Task: estimate the DFT-PBE result for AlB<sub>3</sub>N<sub>4</sub>(11-20) surface (space group P3m1, trigonal) (6.8 Å film).
Answer: calculated E<sub>g</sub> 2.2 eV

Q: What does DFT-PBEsol give for MoW(010) surface (space group Cmmm, orthorhombic) (9.0 Å film)?
A: The electronic density of states near the Fermi level (within about 0.2 eV) is 0.834 states/eV per atom.

Task: estimate the PBE+D3(BJ) result for a freestanding sheet of BiSbS<sub>3</sub> (space group Pnma, orthorhombic) (2 layers).
Answer: VBM depth below vacuum 5.5 eV

Task: estimate the DFT (r2SCAN) result for Ga<sub>3</sub>PAs<sub>2</sub> (space group Imm2, orthorhombic).
Answer: lattice parameter along the a axis 3.955 Å, b-axis lattice constant 11.86 Å, lattice parameter c 5.592 Å, density ρ 4.937 g cm⁻³, average nearest-neighbor distance 2.393 Å and minimum atomic pair distance r<sub>min</sub> 2.363 Å

Q: What does hybrid DFT (HSE06) give for InAlGa2O6 (space group R3) (remark: doubtful: it includes the strain energy of another functional's geometry)?
A: The mixing energy relative to GaAlO<sub>3</sub> and GaInO<sub>3</sub> in the R-3 structure is 29.84 meV/atom.

Task: estimate the DFT-PBE result for Ni<sub>3</sub>PdGeSi(010) surface (space group P2<sub>1</sub>/m, monoclinic) (3.8 Å film).
Answer: work function 4.7 eV

Q: What does DFT-PBE give for MoHfSi(001) surface (space group Pnma, orthorhombic) (8.2 Å film)?
A: The work function is 4.3 eV.

Task: estimate the WC result for MoW<sub>3</sub>Se<sub>8</sub> (space group P-6m2, hexagonal).
Answer: calculated width of the largest electronic gap close to E<sub>F</sub> 0.896 eV and calculated E<sub>gap</sub> (HOMO-LUMO) 0.896 eV